Simulation summary

orthorhombic TiVRu4Ni2 (space group Cmmm, No. 65); RPA@r²SCAN; ΔH_mix relative to VRu2Ni (P4/mmm) and TiRu2Ni (P4/mmm): -0.410 meV per atom